| Compound | Space group | Case | Theory | V-C bond length (most elongated bond of this type) under a tensile strain of 0% [Å] | V-C bond length (most elongated bond of this type) under a tensile strain of 1% [Å] | V-C bond length (most elongated bond of this type) under a tensile strain of 2.5% [Å] |
|---|---|---|---|---|---|---|
| CV | Fm-3m | in tension along [100], other stresses relaxed | r2SCAN | 2.072 | 2.093 | 2.124 |